DFT results

With DFT (r2SCAN), we obtain for Ge2Sn (I41/amd, #141) a density of states N(E) averaged over approximately EF ± 0.2 eV of 0.044 states/eV per atom.